Relaxed structures from a DFT study of interstitial H near the interface of nitrided SiO2 on 4H-SiC(11-20)

They can include metastable forms and reference structures, such as a clean host or a free molecule. Learned potentials proposed many of the starting structures, and made any amorphous part.

A periodic cell (C68H5N12O60Si107, net moment 1 μB), relaxed in r2SCAN:
252
Lattice="10.6618 0 0 0 10.0772 0 0.2082 1.0451 27.3764" pbc="T T T"
Si 2.643 0.174 0.589
C 2.732 2.135 0.551
Si 0.957 2.885 0.626
Si 8.023 0.406 0.719
Si 9.959 5.39 0.672
Si 6.205 7.821 0.702
C 6.311 9.694 0.692
Si 6.275 2.858 0.773
N 0.884 4.648 0.843
Si 4.596 5.291 0.768
Si 0.943 7.846 0.762
N 1.013 9.609 0.841
N 7.86 2.156 0.9
N 6.22 4.611 0.887
N 4.631 7.043 0.898
N 10.017 7.141 0.889
C 0.049 2.132 2.123
C 8.942 4.672 2.114
C 7.212 7.176 2.143
C 3.626 9.664 2.119
C 8.97 9.705 2.148
Si 0.083 0.243 2.161
Si 5.383 0.268 2.191
C 5.355 2.151 2.235
Si 3.59 2.749 2.192
Si 8.919 2.782 2.166
C 3.59 4.646 2.21
Si 1.827 5.277 2.194
Si 7.172 5.289 2.188
C 1.881 7.158 2.211
Si 3.653 7.758 2.199
Si 8.987 7.803 2.171
Si 2.727 0.223 3.702
Si 8.077 0.253 3.725
C 2.702 2.123 3.717
C 8.072 2.156 3.741
Si 0.926 2.757 3.713
C 0.942 4.649 3.739
C 6.292 4.666 3.749
Si 9.829 5.288 3.717
C 9.838 7.189 3.74
Si 0.965 7.798 3.745
Si 6.306 7.803 3.724
C 0.946 9.691 3.731
C 6.294 9.696 3.719
Si 6.279 2.772 3.753
Si 4.502 5.279 3.752
C 4.524 7.18 3.757
Si 0.068 0.244 5.274
Si 5.402 0.244 5.263
C 0.058 2.138 5.266
C 5.389 2.139 5.279
Si 3.607 2.755 5.266
Si 8.946 2.766 5.28
C 3.612 4.645 5.281
C 8.947 4.656 5.264
Si 1.834 5.277 5.276
Si 7.172 5.288 5.281
C 1.849 7.175 5.279
C 7.183 7.182 5.267
Si 3.628 7.801 5.282
Si 8.957 7.805 5.276
C 3.622 9.69 5.256
C 8.953 9.693 5.269
C 2.724 2.137 6.811
C 8.056 2.142 6.819
Si 0.948 2.761 6.808
Si 6.278 2.766 6.815
C 0.949 4.65 6.815
C 6.282 4.654 6.817
Si 4.504 5.281 6.817
Si 9.838 5.285 6.808
C 4.512 7.178 6.819
C 9.844 7.179 6.812
Si 0.958 7.801 6.813
Si 6.288 7.804 6.804
C 0.955 9.69 6.818
C 6.285 9.692 6.804
Si 2.73 10.321 6.805
Si 8.063 10.324 6.809
C 5.389 2.141 8.347
C 10.722 2.137 8.35
C 8.947 4.651 8.349
C 1.848 7.177 8.345
C 7.179 7.179 8.338
Si 8.955 7.802 8.347
C 3.618 9.693 8.35
C 8.953 9.691 8.349
Si 5.396 10.324 8.34
Si 3.613 2.763 8.356
Si 8.945 2.762 8.359
C 3.615 4.652 8.353
Si 1.838 5.282 8.35
Si 7.173 5.286 8.351
Si 3.623 7.803 8.356
Si 0.067 10.321 8.362
C 2.721 2.139 9.903
C 8.052 2.139 9.901
Si 0.941 2.757 9.894
Si 6.275 2.767 9.882
C 0.947 4.646 9.887
C 6.282 4.655 9.888
Si 4.507 5.285 9.887
Si 9.833 5.278 9.89
C 4.519 7.182 9.894
C 9.848 7.174 9.879
Si 0.965 7.798 9.882
Si 6.296 7.804 9.875
C 0.956 9.688 9.913
C 6.288 9.692 9.871
Si 2.732 10.32 9.899
Si 8.066 10.322 9.89
C 10.714 2.132 11.432
C 5.391 2.151 11.414
Si 3.602 2.768 11.447
C 8.933 4.644 11.436
C 3.628 4.66 11.425
Si 1.842 5.271 11.419
Si 7.16 5.289 11.427
C 1.859 7.178 11.405
C 7.188 7.186 11.406
Si 3.64 7.803 11.439
Si 8.975 7.803 11.415
C 3.621 9.699 11.446
C 8.95 9.695 11.432
Si 5.408 10.327 11.403
Si 8.929 2.75 11.453
Si 10.728 10.312 11.466
Si 9.853 5.286 12.948
C 9.898 7.174 12.948
C 6.303 9.696 12.942
C 2.676 2.147 13.03
C 8.029 2.129 13.032
Si 0.9 2.724 13.001
Si 6.26 2.774 12.971
C 0.941 4.628 12.967
C 6.275 4.664 13.006
Si 4.491 5.293 12.987
C 4.563 7.176 13.005
Si 1.005 7.792 12.963
Si 6.329 7.801 12.965
Si 2.716 10.34 12.996
Si 8.08 10.301 13.001
C 0.961 9.68 13.068
N 5.234 2.145 14.249
N 2.023 7.109 14.229
N 10.585 2.007 14.316
N 3.502 4.629 14.303
N 7.333 7.141 14.265
N 9.02 9.582 14.339
Si 1.891 5.373 14.401
Si 8.946 7.82 14.427
Si 5.357 10.459 14.362
Si 9.001 2.768 14.528
Si 3.652 2.876 14.46
C 9.007 4.671 14.535
Si 7.25 5.382 14.454
Si 3.599 7.824 14.47
C 3.66 9.689 14.473
Si 10.609 10.331 14.554
H 3.15 10.045 15.379
O 6.359 10.115 15.572
O 0.928 5.156 15.719
O 9.653 7.112 15.738
H 8.421 2.274 15.796
O 6.468 4.929 15.796
Si 9.988 5.501 15.905
O 4.193 7.319 15.896
O 3.151 2.523 15.988
O 0.453 9.895 16.07
O 4.162 4.681 17.119
Si 5.746 5.046 17.219
Si 6.405 10.013 17.154
Si 3.342 3.32 17.406
O 9.544 5.052 17.397
Si 4.648 7.593 17.419
O 5.146 9.117 17.615
O 7.785 9.329 17.576
Si 0.543 9.969 17.704
O 6.422 1.409 17.766
O 5.851 6.562 17.757
O 0.4 1.442 18.112
O 1.907 3.577 18.075
O 6.415 3.995 18.239
O 1.967 9.433 18.255
O 4.228 2.5 18.499
O 3.435 7.331 18.453
O 10.091 9.142 18.561
Si 5.837 2.561 18.706
Si 0.95 2.658 19.003
Si 9.877 5.016 18.977
Si 8.537 9.279 18.999
O 0.444 6.032 19.302
Si 2.755 8.505 19.33
O 10.323 3.53 19.433
O 7.9 8.021 19.787
O 8.621 5.487 19.894
O 8.271 10.592 19.922
O 3.951 9.311 20.054
O 6.312 2.326 20.215
O 1.816 2.15 20.266
O 1.794 7.903 20.488
Si 0.674 6.776 20.727
Si 8.439 6.859 20.759
Si 7.217 1.202 20.953
O 9.912 7.385 21.218
O 6.152 10.147 21.446
Si 4.568 9.778 21.467
Si 2.356 1.831 21.741
O 3.75 1.037 21.834
O 1.054 5.704 21.887
O 7.471 6.623 22.021
O 8.068 1.969 22.104
O 1.181 0.971 22.466
O 4.313 8.584 22.528
H 8.776 9.377 22.473
O 2.653 3.167 22.614
O 9.694 4.12 22.632
O 7.013 4.218 22.933
Si 8.339 3.28 23.026
Si 0.194 5.156 23.152
Si 6.85 5.796 23.284
O 5.314 6.306 23.548
Si 4.952 7.884 23.833
O 10.192 6.37 23.96
O 6.405 8.534 24.048
Si 1.038 10.843 24.063
Si 2.328 3.393 24.183
O 1.214 4.545 24.238
O 10.152 10.719 24.441
O 1.927 9.587 24.512
O 8.601 2.789 24.555
O 7.703 5.987 24.657
O 1.665 2.059 24.812
O 8.9 8.262 25.047
O 7.573 10.528 25.008
O 3.616 3.749 25.075
Si 9.111 6.661 25.105
O 4.022 8.222 25.128
Si 8.908 1.337 25.187
Si 7.444 8.938 25.189
Si 2.864 9.173 25.762
Si 4.054 3.997 26.608
O 9.549 6.123 26.569
O 6.915 8.402 26.613
O 3.405 10.493 26.606
O 9.181 1.325 26.774
O 5.606 3.479 26.819
H 0.42 3.62 26.768
O 4.121 5.626 26.834
O 1.897 8.371 26.785
H 5.98 11.086 27.178

A periodic cell (C68H5N12O60Si107, net moment 1 μB), relaxed in r2SCAN:
252
Lattice="10.6618 0 0 0 10.0772 0 0.2082 1.0451 27.3764" pbc="T T T"
Si 2.634 0.196 0.597
C 2.726 2.154 0.556
Si 0.95 2.906 0.631
Si 8.011 0.424 0.742
Si 9.955 5.416 0.68
Si 6.198 7.84 0.706
C 6.301 9.712 0.706
Si 6.269 2.876 0.783
N 0.878 4.669 0.847
Si 4.588 5.306 0.767
Si 0.934 7.87 0.768
N 1.004 9.632 0.849
N 7.853 2.175 0.912
N 6.213 4.629 0.891
N 4.624 7.059 0.899
N 10.01 7.165 0.9
C 0.044 2.153 2.129
C 8.936 4.692 2.118
C 7.205 7.195 2.147
C 3.619 9.682 2.125
Si 0.076 0.264 2.171
Si 5.375 0.286 2.203
C 5.348 2.17 2.244
Si 3.584 2.768 2.198
Si 8.914 2.802 2.175
C 3.584 4.665 2.212
Si 1.821 5.297 2.198
Si 7.166 5.308 2.193
C 1.876 7.178 2.212
Si 3.648 7.775 2.203
Si 8.98 7.824 2.182
C 8.963 9.724 2.163
Si 2.721 0.241 3.709
Si 8.071 0.272 3.739
C 2.696 2.14 3.722
C 8.066 2.174 3.749
Si 0.921 2.775 3.719
C 0.938 4.668 3.743
Si 9.824 5.306 3.723
C 9.832 7.207 3.748
Si 6.3 7.821 3.731
C 0.94 9.71 3.738
C 6.288 9.714 3.73
Si 6.273 2.79 3.762
C 6.288 4.684 3.754
Si 4.497 5.297 3.756
C 4.519 7.198 3.761
Si 0.96 7.817 3.751
Si 0.064 0.261 5.281
Si 5.397 0.261 5.275
C 0.053 2.155 5.271
C 5.385 2.156 5.287
Si 3.603 2.772 5.271
Si 8.942 2.784 5.288
C 3.607 4.662 5.284
C 8.942 4.673 5.27
Si 1.83 5.295 5.281
Si 7.167 5.305 5.287
C 1.845 7.192 5.283
C 7.178 7.2 5.274
Si 3.623 7.818 5.287
Si 8.953 7.822 5.285
C 3.617 9.707 5.263
C 8.948 9.711 5.279
Si 2.727 0.26 6.814
Si 8.059 0.264 6.82
C 2.72 2.153 6.815
C 8.052 2.158 6.826
Si 0.944 2.778 6.813
Si 6.274 2.782 6.822
C 0.946 4.666 6.819
C 6.278 4.671 6.823
Si 4.5 5.297 6.821
Si 9.834 5.301 6.814
C 4.508 7.194 6.824
C 9.84 7.195 6.819
Si 0.955 7.817 6.818
Si 6.284 7.82 6.814
C 0.952 9.706 6.823
C 6.281 9.708 6.817
C 1.845 7.192 8.349
C 7.176 7.196 8.348
C 5.386 2.157 8.353
C 10.719 2.152 8.353
Si 3.609 2.778 8.359
Si 8.942 2.778 8.365
C 3.612 4.667 8.356
C 8.944 4.667 8.353
Si 1.835 5.297 8.355
Si 7.169 5.302 8.357
Si 3.621 7.817 8.362
Si 8.952 7.818 8.355
C 3.617 9.707 8.358
C 8.95 9.707 8.359
Si 0.065 10.336 8.367
Si 5.394 10.34 8.357
C 2.718 2.152 9.904
C 8.049 2.154 9.906
Si 0.938 2.772 9.896
Si 6.272 2.781 9.888
C 0.945 4.661 9.89
C 6.28 4.671 9.893
Si 4.505 5.299 9.891
Si 9.83 5.293 9.895
C 4.517 7.196 9.899
C 9.845 7.19 9.886
Si 0.963 7.812 9.887
Si 6.293 7.82 9.888
C 0.956 9.702 9.914
C 6.286 9.707 9.894
Si 2.733 10.333 9.908
Si 8.063 10.338 9.902
C 10.708 2.146 11.43
C 5.39 2.163 11.418
Si 3.6 2.778 11.445
C 3.626 4.671 11.427
C 8.93 4.659 11.439
Si 1.841 5.283 11.422
Si 7.157 5.307 11.432
C 1.859 7.189 11.408
C 7.185 7.205 11.42
Si 3.64 7.814 11.444
Si 8.973 7.819 11.424
C 8.947 9.71 11.443
Si 5.41 10.34 11.437
Si 8.925 2.765 11.458
C 3.625 9.71 11.457
Si 10.727 10.326 11.463
Si 9.851 5.299 12.95
C 8.025 2.144 13.038
C 2.669 2.154 13.016
Si 0.897 2.736 12.997
Si 6.255 2.792 12.973
C 0.938 4.641 12.967
C 6.274 4.68 13.004
Si 4.488 5.304 12.989
C 4.562 7.187 13.006
C 9.895 7.187 12.952
Si 1.006 7.803 12.966
Si 6.327 7.812 12.988
C 6.304 9.713 13.006
Si 2.723 10.346 13.006
Si 8.081 10.317 13.018
C 0.966 9.69 13.051
N 5.216 2.177 14.238
N 2.023 7.121 14.235
N 10.584 2.015 14.31
N 3.492 4.638 14.3
N 7.328 7.144 14.289
N 9.024 9.595 14.35
Si 3.633 2.887 14.44
Si 1.886 5.386 14.405
Si 8.945 7.83 14.436
Si 5.356 10.501 14.431
Si 9.003 2.779 14.533
C 9.009 4.681 14.534
Si 7.248 5.377 14.46
Si 3.607 7.823 14.479
C 3.666 9.694 14.499
Si 10.624 10.337 14.526
H 3.132 10.038 15.395
O 0.923 5.166 15.724
O 9.66 7.124 15.738
O 6.291 10.342 15.732
H 8.431 2.289 15.805
O 6.47 4.852 15.779
O 3.094 2.486 15.939
Si 9.983 5.514 15.906
O 4.227 7.257 15.873
O 0.553 9.87 15.99
O 4.146 4.587 17.106
Si 5.743 4.899 17.203
Si 6.432 9.973 17.277
Si 3.288 3.244 17.374
O 9.513 5.075 17.39
Si 4.693 7.46 17.405
O 7.889 9.347 17.498
O 5.246 8.948 17.625
Si 0.633 9.864 17.619
O 5.863 6.404 17.767
O 1.844 3.5 18.026
O 0.407 1.306 18.103
O 6.384 1.166 18.241
O 6.392 3.798 18.18
O 2.082 9.388 18.163
O 4.15 2.387 18.448
O 3.453 7.219 18.418
O 10.226 8.881 18.351
Si 5.725 2.48 18.849
Si 8.713 9.188 18.875
Si 0.879 2.583 18.951
Si 9.842 4.964 18.967
O 10.233 3.443 19.34
O 0.443 5.924 19.328
Si 2.792 8.425 19.26
O 7.968 7.999 19.694
O 8.705 10.554 19.74
O 8.607 5.451 19.909
O 3.994 9.196 20.012
O 1.716 2.162 20.265
O 5.953 2.592 20.433
O 1.782 7.879 20.403
Si 0.679 6.748 20.702
Si 8.445 6.858 20.722
H 8.923 10.566 20.674
O 9.922 7.372 21.193
Si 4.481 9.715 21.446
O 6.02 10.261 21.475
Si 2.241 1.817 21.73
O 3.563 0.917 21.775
Si 6.368 1.774 21.776
O 1.095 5.744 21.909
O 7.464 6.69 21.993
O 7.977 2.07 22.121
O 1.047 1.015 22.483
O 4.268 8.534 22.525
O 2.641 3.123 22.615
O 9.741 4.159 22.663
O 7.058 4.299 22.957
Si 8.378 3.35 23.068
Si 0.238 5.208 23.177
Si 6.871 5.875 23.28
O 5.328 6.335 23.572
Si 4.936 7.903 23.847
O 10.23 6.422 23.982
O 6.38 8.588 24.044
Si 0.991 10.868 24.084
Si 2.334 3.392 24.184
O 1.269 4.59 24.246
O 1.919 9.627 24.502
O 10.116 10.72 24.481
O 8.633 2.838 24.591
O 7.726 6.063 24.649
O 1.62 2.089 24.823
O 8.891 8.325 25.035
O 7.543 10.579 25.015
O 3.629 3.725 25.076
Si 9.131 6.729 25.109
O 4.005 8.251 25.137
Si 8.889 1.371 25.215
Si 7.425 8.983 25.187
Si 2.845 9.206 25.761
Si 4.053 4.004 26.609
O 9.549 6.175 26.57
O 6.906 8.434 26.61
O 3.39 10.52 26.608
O 9.165 1.338 26.797
O 5.606 3.49 26.828
H 0.41 3.643 26.775
O 4.119 5.634 26.831
O 1.875 8.403 26.779
H 5.973 11.11 27.191

A periodic cell (C68H5N12O60Si107, charge +1), relaxed in HSE06:
252
Lattice="10.6618 0 0 0 10.0772 0 0.2082 1.0451 27.3764" pbc="T T T"
Si 2.634 0.178 0.619
C 2.725 2.137 0.578
Si 8.012 0.407 0.744
Si 0.954 2.887 0.658
Si 9.97 5.396 0.681
Si 6.206 7.82 0.727
C 6.304 9.693 0.71
Si 6.266 2.857 0.796
Si 4.595 5.29 0.795
Si 0.938 7.852 0.787
N 7.852 2.154 0.915
N 0.885 4.649 0.859
N 6.216 4.609 0.903
N 4.634 7.042 0.91
N 10.014 7.141 0.901
N 1.007 9.612 0.862
C 0.042 2.133 2.14
C 8.938 4.673 2.109
C 3.622 9.663 2.133
Si 0.078 0.244 2.183
Si 5.378 0.267 2.21
Si 3.585 2.75 2.216
Si 8.913 2.781 2.181
C 3.587 4.647 2.228
Si 1.824 5.279 2.213
Si 7.168 5.288 2.204
C 1.881 7.159 2.223
C 7.212 7.175 2.158
Si 3.653 7.757 2.215
Si 8.985 7.802 2.189
C 8.966 9.705 2.161
C 5.348 2.15 2.251
Si 2.721 0.224 3.716
Si 8.071 0.254 3.738
C 2.694 2.122 3.731
C 8.066 2.157 3.75
Si 0.92 2.757 3.728
C 0.937 4.65 3.749
Si 9.826 5.289 3.722
C 9.836 7.189 3.749
Si 6.303 7.804 3.737
C 0.942 9.692 3.744
C 6.29 9.696 3.731
Si 6.274 2.772 3.767
C 6.29 4.665 3.759
Si 4.5 5.28 3.767
C 4.523 7.18 3.768
Si 0.962 7.8 3.758
Si 0.062 0.246 5.284
Si 5.396 0.245 5.273
C 0.051 2.139 5.275
C 5.382 2.14 5.287
Si 3.602 2.756 5.277
Si 8.941 2.768 5.288
C 3.607 4.646 5.289
C 8.942 4.657 5.266
Si 1.83 5.279 5.285
Si 7.169 5.29 5.29
C 1.846 7.176 5.286
C 7.18 7.183 5.274
Si 3.624 7.803 5.291
Si 8.953 7.806 5.285
C 3.617 9.691 5.263
C 8.948 9.695 5.275
C 2.717 2.139 6.817
C 8.049 2.144 6.822
Si 0.942 2.763 6.813
Si 6.272 2.768 6.819
C 0.944 4.652 6.818
C 6.277 4.656 6.821
Si 4.5 5.283 6.822
Si 9.834 5.287 6.809
C 4.508 7.179 6.825
C 9.84 7.181 6.815
Si 0.954 7.803 6.817
Si 6.283 7.806 6.809
C 0.95 9.692 6.823
C 6.28 9.694 6.809
Si 2.724 10.323 6.811
Si 8.056 10.327 6.814
C 5.381 2.144 8.348
C 8.941 4.654 8.347
C 1.844 7.179 8.346
C 7.175 7.182 8.339
Si 8.95 7.804 8.346
Si 5.389 10.328 8.342
C 10.714 2.139 8.35
Si 3.606 2.766 8.357
Si 8.939 2.765 8.358
C 3.608 4.655 8.354
Si 1.833 5.285 8.351
Si 7.167 5.289 8.351
Si 3.618 7.806 8.357
C 3.613 9.695 8.351
C 8.947 9.694 8.35
Si 10.722 10.324 8.363
C 2.712 2.142 9.902
C 8.043 2.143 9.897
Si 0.934 2.761 9.889
Si 6.268 2.77 9.878
C 0.94 4.65 9.885
C 6.275 4.659 9.886
Si 4.501 5.289 9.884
Si 9.826 5.282 9.884
C 4.514 7.185 9.894
C 9.844 7.177 9.876
Si 0.959 7.802 9.878
Si 6.289 7.808 9.871
C 0.95 9.691 9.912
C 6.281 9.696 9.87
Si 2.725 10.323 9.896
Si 8.058 10.326 9.886
C 10.703 2.136 11.424
C 5.382 2.156 11.409
Si 3.594 2.772 11.44
Si 8.92 2.753 11.444
C 8.924 4.648 11.429
C 3.62 4.664 11.421
Si 1.836 5.276 11.411
Si 7.152 5.294 11.42
C 1.855 7.182 11.399
C 7.181 7.19 11.399
Si 3.634 7.807 11.434
Si 8.968 7.807 11.406
C 3.615 9.703 11.441
C 8.943 9.699 11.427
Si 5.401 10.332 11.398
Si 10.719 10.316 11.459
Si 9.846 5.293 12.931
C 9.894 7.178 12.936
Si 1 7.797 12.949
C 6.298 9.702 12.94
C 8.018 2.135 13.021
C 2.665 2.152 13.021
Si 0.89 2.729 12.985
Si 6.249 2.778 12.959
C 0.93 4.633 12.956
C 6.265 4.669 13.001
Si 4.48 5.298 12.976
C 4.558 7.18 13.004
Si 6.323 7.806 12.952
Si 2.708 10.345 12.982
Si 8.074 10.308 12.989
C 0.954 9.685 13.062
N 5.22 2.151 14.238
N 2.016 7.113 14.217
N 7.33 7.149 14.249
N 10.573 2.015 14.3
N 3.489 4.635 14.292
N 9.014 9.589 14.33
Si 5.344 10.467 14.348
Si 3.64 2.884 14.441
Si 1.88 5.38 14.382
Si 7.245 5.395 14.435
Si 8.94 7.827 14.403
Si 8.993 2.775 14.506
C 8.998 4.678 14.521
Si 3.587 7.832 14.457
C 3.649 9.696 14.461
Si 10.598 10.344 14.534
H 3.139 10.057 15.362
O 6.323 10.126 15.584
O 0.914 5.172 15.707
O 9.638 7.124 15.724
H 8.421 2.287 15.781
O 6.476 4.97 15.797
Si 9.978 5.518 15.871
O 4.154 7.343 15.908
O 3.141 2.545 15.979
O 0.438 9.939 16.073
O 4.16 4.703 17.108
Si 5.739 5.072 17.203
Si 6.364 10.025 17.157
Si 3.343 3.343 17.382
O 9.535 5.089 17.386
Si 4.617 7.608 17.421
O 5.109 9.132 17.637
O 7.728 9.32 17.609
Si 0.533 10.017 17.691
O 6.42 1.413 17.786
O 5.819 6.581 17.772
O 0.416 1.481 18.134
O 1.925 3.614 18.091
O 6.409 4.019 18.228
O 1.932 9.449 18.277
O 4.225 2.521 18.477
O 3.417 7.356 18.483
O 10.072 9.209 18.559
Si 5.827 2.587 18.69
Si 9.85 5.029 18.947
Si 0.975 2.695 19.014
Si 8.527 9.336 18.991
O 0.34 6.131 19.321
Si 2.743 8.542 19.334
O 10.354 3.588 19.441
O 7.993 8.046 19.824
O 8.606 5.48 19.912
O 8.243 10.609 19.949
O 3.904 9.354 20.089
O 6.293 2.364 20.208
O 1.811 2.204 20.302
O 1.778 7.917 20.513
Si 0.74 6.742 20.733
Si 8.335 6.819 20.748
Si 7.176 1.236 20.952
O 9.891 7.347 21.391
O 6.121 10.177 21.446
Si 4.538 9.815 21.495
Si 2.337 1.867 21.775
O 3.732 1.075 21.875
O 1.032 5.678 21.896
O 7.449 6.627 22.048
O 8.029 1.98 22.112
H 9.908 7.304 22.391
O 1.167 0.994 22.486
O 4.305 8.602 22.537
O 2.61 3.203 22.656
O 9.668 4.106 22.656
O 6.989 4.231 22.94
Si 8.298 3.27 23.049
Si 10.836 5.111 23.174
Si 6.81 5.793 23.326
O 5.289 6.323 23.564
O 10.137 6.423 23.842
Si 4.924 7.906 23.854
O 6.386 8.528 24.068
Si 1.009 10.867 24.085
Si 2.305 3.413 24.233
O 1.181 4.576 24.283
O 10.117 10.739 24.428
O 1.893 9.611 24.533
O 8.563 2.792 24.57
O 7.712 5.979 24.661
O 1.617 2.088 24.833
O 8.876 8.271 24.986
O 7.551 10.531 25.002
O 3.589 3.769 25.112
Si 9.105 6.684 25.103
O 3.985 8.248 25.128
Si 8.88 1.341 25.206
Si 7.422 8.949 25.207
Si 2.835 9.198 25.786
O 9.621 6.153 26.523
Si 4.045 4.004 26.649
O 6.942 8.408 26.634
O 3.382 10.511 26.617
O 9.155 1.322 26.781
O 5.596 3.483 26.838
H 0.424 3.626 26.794
O 1.875 8.385 26.795
O 4.119 5.63 26.858
H 5.971 11.088 27.199
